When Y4ScAs5 (I4/m) is calculated with r²SCAN, the a is 9.102 Å, the lattice parameter c is 5.770 Å, the theoretical density is 5.386 g/cm³, the average nearest-neighbor distance is 2.838 Å and the smallest interatomic separation is 2.806 Å.

We ran EAM (force field) on the (010) surface of TiMo11 (Cmmm) (19.9 Å film) and found that its surface energy σ is 2.19 J/m2.

We ran PBEsol+DMFT on a (010) film of Ir2Pt (around 12 angstroms thick, outermost iridium swapped out for rhodium) and found that its theoretical electronic band gap is 0.00 eV.

When Cs2AgCuBr3Cl3 (Fmm2) is calculated with SevenNet-l3i5 (machine-learned potential), the Voigt–Reuss–Hill shear modulus is 6.52 GPa, the isotropic Young's modulus in the Voigt–Reuss–Hill (VRH) scheme is 16.92 GPa, the maximum phonon frequency at Γ (simulation cell) is 305.6 cm^-1, the excess enthalpy over a mechanical mixture of I4/mmm Cs2AgCuBr6 and I4/mmm Cs2AgCuCl6 is -0.866 meV/atom, the Hill-averaged Poisson ratio is 0.297 and the aggregate compressional wave velocity V_P is 2.353 km/s.